Formula	Space group	System	Functional	Remark	Result
post-reactive complex for RuHF₄ + AlH₃ → RuH₂F₃ + AlH₂F (ligand exchange, gas phase)	-	on the quartet potential energy surface	ωB97X-D3(BJ) (ωB97X-V for some structures)	-	ΔS with respect to the free reactants at 298 K and 1 bar -151.7 J/(mol K)
2H-WSe₂ (P63/mmc) with 6.25% of the Se atoms replaced by F (2.0×10²¹ cm⁻³)	-	bulk layered host, neutral dopants in periodic supercell geometry, lattice held at undoped r2SCAN+rVV10 values, site sym. m, w/o SOC	r2SCAN on r2SCAN+rVV10 geometries	not checked against measurements; another form is close in energy, and other methods may prefer it	total magnetization per dopant atom 1 μB; F magnetic moment 0.04 μB; magnetic moment on the nearest neighbors of F 0.81 μB
amorphous In-Zn oxide (In:Zn = 1:2)	-	O atom (bonded to 1 In and 3 Zn; 3.07 Å from the defect) at an O vacancy holding two H (charge +2; as one H on metal and a hydroxyl; the missing O was bonded to 2 In and 2 Zn; nearest metals In at 2.1 Å, Zn at 2.1 Å, Zn at 2.4 Å, In at 2.8 Å and Zn at 3.0 Å)	DFT (r2SCAN)	such values missed their lab check; a learned potential made the glass	¹⁷O QCC (C_Q) -2.71 MHz; EFG tensor asymmetry 0.70
rock-salt AlN co-doped with 8.33 at.% Li and 8.33 at.% P (cation basis)	-	zero external stress, random alloy modelled by one Al₄₀Li₄P₄N₄₈ SQS	DFT (r2SCAN)	not checked against measurements	a 4.027 Å
an extra F atom in amorphous Ta36Si14N50	-	mean over cells, no tunneling	PBEsol + harmonic transition-state theory on rescaled r2SCAN geometries and vibrations	not checked against measurements; a cell of the glass isn't fully settled; the settled glass's own saddles weren't calculated, which makes the barrier unsure; a most stable site has a host atom moved to another place, and a lower one may have been missed; for H in metallic glasses such barriers are mostly above the measured ones; a learned potential made the glass; may be off by several orders of magnitude	diffusion coefficient at 25 °C as log₁₀(D/(m²/s)) -48.2; diffusion coefficient at 100 °C as log₁₀(D/(m²/s)) -39.9; diffusion coefficient at 400 °C as log₁₀(D/(m²/s)) -25.1
ordered AlSb₀.₅As₀.₅	#115	C-for-Al substitution (CAl), atomically ordered alloy	DD-RSH-CAM	this method missed its lab check	q_max (stable charge states) 1 e; minimum stable charge q_min -1 e
Si in place of Al paired with C in place of N at the 180° domain wall on (11-20) in wurtzite AlN	-	the armchair inversion boundary, charge 0, defect at (0.333, 0.667, 0) and (0.333, 0.667, -0.5) of the non-polar parent's cell, one defect per 107 Å² of wall	HSE06 on r2SCAN+rVV10 geometries	not checked against measurements	energy of attraction between the defect and the domain wall (negative if they repel) 0.041 eV; abs(ΔE) between the two domains 0.742 eV
Q³ α-cristobalite SiO₂(101) surface (4.9 SiOH nm⁻²)	-	those unreacted O-H bonds that were held in place (4 per cell) around the step Ru(chd)(CO)3 → Ru(chd)(CO)2* + CO (chd = 1,3-cyclohexadiene), 1.6 nm² supercell	finite-field PBEsol	not checked against measurements; the product may have lower forms; each bond is taken as a local mode	post-reaction IR intensity summed over their stretching modes, with the field perpendicular to the surface 26 km/mol
W_4 on clean RuAl(110)	-	lowest in energy among the flat-lying isomers	DFT-PBEsol	-	closest W···W contact within the cluster 2.46 Å; closest contact with a surface Ru atom 2.45 Å; net Bader charge of the cluster -0.15 e; Hirshfeld-partitioned net spin moment on the supported cluster 0.0 μB; cluster adhesion energy referenced to the unrelaxed gas-phase cluster in its supported shape (positive means bound) 14.31 eV
AlN:In,Gd (16.7 and 16.7 cat%, respectively), layered hexagonal structure with the layers fixed flat	-	zero external stress, random alloy modelled by one Al₃₂In₈Gd₈N₄₈ SQS	r2SCAN+rVV10	-	effective coordination number of aluminum 4.0; average length of bonds to Al 1.957 Å; effective coordination number of indium 4.5; average length of bonds to In 2.177 Å; effective coordination number of gadolinium 4.7; average length of bonds to Gd 2.265 Å
MoF₅ on Si-terminated tetragonal MoSi₂(112) with 14.5 preadsorbed F atoms per nm²	-	1.24 nm² surface supercell	optB88-vdW//rev-vdW-DF2	the same calculation in rev-vdW-DF2 missed its lab check on clean surfaces; the surface itself rearranges; the layer rearranges into a lower form than its reference; an adsorbed state may be short-lived; it may split as it lands; the layer has a lower arrangement that the search missed; may include a further rebuilding of the surface	E_ads (negative if bound) -0.94 eV
SiC	#186	substitutional In on the Si site at the Si-core 90° Shockley partial in the basal plane, 4H polytype, Burgers vector 1/3⟨1-100⟩, line along ⟨11-20⟩, glide plane (0001), core structure: glide set, with the double-period reconstruction, one defect per 12.3 Å of line	DFT (r2SCAN)	-	shortest bond length of In at the dislocation core in the -1 charge state 2.16 Å; Loewdin partial charge of the indium atom at the dislocation core, for overall defect charge -1 0.69 e; distance from the dislocation core center to the most stable site, q = -1 2.0 Å; ΔV/V (Voronoi) of its most favorable site in the clean core (q = -1) 8.1 %
the aqueous cleavage of the Si-Si bond of SiH(OSiH3)(SiH3)-SiH3 (a cluster model of silicon's native oxide) by HF with H3O⁺	-	3 further explicit waters, etchant at 1 mol/L, its parts already together, direct path with no adduct	r2SCAN-D4/SMD//B3LYP-D4	this method missed its lab check	overall free-energy barrier ΔG‡ (25 °C, largest climb from the reactants or any earlier minimum) 127.7 kJ/mol; lg(k/s⁻¹) per bond from Eyring theory at 25 °C and c(preassociated etchant) = 1 mol/L -9.6
the gas-phase abstraction SiHCl3 + Br → SiCl3 + HBr	-	-	PBE0-D3(BJ) on a saddle from the learned potential OrbMol-v2	not checked against measurements; DFT didn't confirm this saddle	TS electronic energy relative to isolated reactants (doublet surface) -13.3 kJ/mol
gas-phase ligand exchange MnCp2 + AlH3 → MnHCp + AlH2Cp	-	-	ωB97X-D3(BJ)	-	r(Al-H) for the reacting bond of reactant 2 1.59 Å; Mayer bond order of the reacting Al-H bond in the second reactant 0.95; q_Hirshfeld(Al) in reactant 2 0.49 e
reaction Si2Cl6* → SiCl2SiCl3* + Cl* on Si-terminated PtSi(011) (axes b < a < c) precovered with 3.8 CH2CHCH2 per nm²	-	1.58 nm² surface supercell	r2SCAN+rVV10//rev-vdW-DF2	the same calculation in rev-vdW-DF2 missed its lab check on clean surfaces' barriers; the barrier may be too high, as the path starts above the reactants' lowest state; the barrier may be too low, as DFT didn't follow the whole path	intrinsic activation energy of the surface step, from the adsorbed reactant 1.48 eV; transition-state energy relative to the gas-phase reactant 0.82 eV
bond-breaking step that turns adsorbed CH₃CH(CH₃)O into adsorbed CH₃CH(CH₂)O plus hydrogen adatom on Si/Ti-terminated Ti₅Si₃(0001)	-	-	rev-vdW-DF2	this method missed its lab check; the program warned about an electronic state; further bonds break past the saddle	intrinsic activation energy of the surface step, from the adsorbed reactant 1.00 eV
unfunctionalized MgO(100)	-	ordered monolayer of the carboxylic acid C5H10O2 (R-COOH → RCOO* + H*, R = butyl, H* on a surface anion), 4.55 molecules per square nanometre, with 2 in the computational cell	rev-vdW-DF2	this kind of calculation missed its lab check; such changes were mostly too negative	ΔΦ (vacuum level shift, no band bending) 0.79 eV
amorphous In-Ga-Zn oxide (In:Ga:Zn = 5:1:6)	-	O atom (bonded to 3 In and 1 Zn; 3.22 Å from the defect) at interstitial H (charge +1; as a hydroxyl; nearest metals Zn at 2.4 Å, In at 2.5 Å, In at 2.6 Å, In at 2.7 Å and In at 3.0 Å)	DFT (r2SCAN)	such values missed their lab check; a learned potential made the glass; the structure isn't a minimum in HSE06; the sign means little, as η is near 1	¹⁷O QCC (C_Q) -2.05 MHz; EFG tensor asymmetry 0.99
Ti-substituted Pca2₁ HfO₂, 6.25% of cation sites	-	(001) film, εxx = εyy = 0%, single SQS cell (Hf₃₀Ti₂O₆₄), lowest unconstrained switching pathway found, 32 f.u. switched	DFT (LDA)	not checked against measurements	energy barrier to polarisation reversal, ΔEb 34.4 meV per formula unit
gaseous La(OH)2	-	name: dihydroxolanthanum	binary-encounter-Bethe (BEB) theory on G0W0 levels//ωB97X-D3(BJ)	not checked against measurements	electron-impact total ionization cross section (TICS) at 8 eV 1.75 Å²; electron-impact total ionization cross section (TICS) at 10 eV 2.61 Å²; electron-impact total ionization cross section (TICS) at 12 eV 3.47 Å²; electron-impact total ionization cross section (TICS) at 15 eV 4.90 Å²; electron-impact total ionization cross section (TICS) at 20 eV 6.84 Å²; electron-impact total ionization cross section (TICS) at 30 eV 9.06 Å²
aniline adsorbed on Ge(111), with one H on each top Ge atom	-	molecular adsorbate, areal density 0.80 nm⁻²	r2SCAN+rVV10	-	slab deformation energy 0.01 eV; energy cost of distorting the adsorbate from its free geometry to its adsorbed geometry 0.00 eV; interaction energy of the deformed adsorbate and surface -0.41 eV; nonlocal vdW term of the adsorption energy -0.28 eV
aqueous In(OH)₂(H₂O)-PH₂ + HF reaction (In–P cleavage, InP cluster model)	-	4 added explicit waters, c(etchant) = 1 mol/L, via initial addition of the new group to the metal	ωB97M-V/C-PCM//B3LYP-D4	this method missed its lab check; the change with temperature is unreliable; the metal has fewer neighbors than in many solids, so may react far more easily than its film; the metal may hold too few waters; ωB97M-V's barriers on metals are below measured ones	log10 of the per-bond transition state theory rate in s⁻¹ at 80 °C in 1 M etchant -1.2
corundum (Al₂O₃)	-	Mg–C defect pair (MgAl–CAl), charge +3, spin 3/2, about C1 symmetry, nucleus: Mg with 6 O at 1.94 to 2.11 Å, part of the defect, 3.57 Å from the atom with the most spin	r2SCAN on HSE06 geometries	the ground state is unsure	²⁵Mg quadrupolar coupling constant CQ 10.7 MHz; atomic spin population (Voronoi partitioning) 0.000 electrons